Simulation summary

## AuPd2InSn2 in P-3m1, #164
r2SCAN+SOC results
remark: doubtful: it includes the strain energy of another functional's geometry
heat of formation: -0.24 eV per atom

## K4Cd2PbSn in Amm2
PET-OMAD-S (machine-learned potential) results
volume: 36.9 Å³ per atom

## Ag8Cu in P-31m, #162, (0001) surface, 13.9 Å film
r²SCAN results
workfunction: 4.37 eV

## Ti9AlGa5 in Cm, #8
PBEsol results
theoretical bandgap energy: 0.00 eV

## KMnTe2 in I-4m2, #119
TM results
average DOS within approximately ±0.2 eV of the Fermi level: 0.389 states/eV per atom
average vF: 4.195 10⁵ m/s
spin polarization near the Fermi level: 100 %
maximum site-projected spin moment: 3.858 μB

## GdCu4In in F-43m, #216, neutral indium-site vacancy, 24-atom cell
HSE12s results
remark: doubtful: the k-mesh, or the interpolation on it, may be too coarse
total magnetic moment per cell: 29 μB

## Ir7Co in Fm-3m, #225, cobalt-site rhodium, 1 in 4
r²SCAN results
average DOS within approximately ±0.4 eV of the Fermi level: 0.916 states/eV per atom
spin polarization near the Fermi level: 0.37 %
maximum site-projected spin moment: 2.196 μB

## AuZnGe in F-43m, #216, gold-site mercury, 1 in 8
r²SCAN results
average DOS within approximately ±0.4 eV of the Fermi level: 0.267 states/eV per atom

## CaCuBi in P63mc, #186, (10-10) surface, 11.9 Å film
HSE06 results
remark: doubtful
theoretical min. direct gap: 0.295 eV

## PH4I in P4/nmm, #129, phosphorus-site molybdenum, 1 in 8
LDA results
remark: doubtful: it includes the strain energy of another functional's geometry
energy of substitution: 4.36 eV

## In3NP2 in Cmc21, #36, (110) surface, 3.8 Å film
PBEsol results
theoretical bandgap energy: 1.94 eV

## BiAlO3, (001) thin film, about 10 Å thick (on the ordered crystal's own axes), with La for the outermost Bi
HISS+SOC results
ionization potential (IP): 6.78 eV

## Mo2Zn, (10-10) film, about 12 Å thick ({211} on the underlying cubic axes), with Al for the outermost Mo
PBEsol results
workfunction: 4.60 eV

## InGaPSb in Pmm2, (100) surface, 10.5 Å film
r²SCAN results
average nearest-neighbor distance ⟨dNN⟩: 2.513 Å
film thickness (nucleus to nucleus): 9.326 Å
minimum atomic pair distance r_min: 2.334 Å

## Sc4NiCu2Ga in R-3m, #166, (11-20) surface, 6.8 Å film
r²SCAN results
average DOS within approximately ±0.2 eV of the Fermi level: 0.769 states/eV per atom

## VSnS4 in Imma, #74, (110) surface, 7.4 Å film
r²SCAN results
surface energy γ: 0.24 J/m²